HSE gives the Zr$_{\mathrm{Si}}$-v$_{\mathrm{O}}$ complex in alpha-quartz SiO$_{2}$ (charge +1, spin 1/2, about C1 symmetry, nucleus: O with 2 Si at 1.59 to 1.64 Å, 1.59 Å from the atom with the most spin) (remark: this charge is never the stable one) a p-orbital spin population in the atom's PAW sphere of 0.043 electrons.
HSE gives Pt on Si's site in beta-Si3N4 in P63/m (charge -3, spin 1/2, about C1 symmetry, nucleus: N with 2 Si at 1.66 to 1.67 Å and 1 Pt at 2.16 Å, 2.16 Å from the atom with the most spin) a p-orbital spin population in the atom's PAW sphere of 0.118 electrons.
HSE predicts that Ru on Hf's site in monoclinic HfO2 in P21/c (charge -3, spin 1/2, about C1 symmetry, nucleus: O with 3 Hf at 2.02 to 2.12 Å, 2.99 Å from the atom with the most spin) (remark: this charge is never the stable one) has a p-orbital spin population in the atom's PAW sphere of 0.014 electrons.
HSE gives v$_{\mathrm{O}}$ in alpha-Al$_{2}$O$_{3}$ (charge +1, spin 1/2, about C2 symmetry, nucleus: O with 4 Al at 1.84 to 2.01 Å, 1.95 Å from the atom with the most spin, mean of 2 alike) a p-orbital spin population in the atom's PAW sphere of 0.019 electrons.